MACE-MPA-0 (machine-learned potential) gives Cu1 K1 Mn1 S2 (I$\bar{4}$m2) a V/N of 21.7 A^3/atom.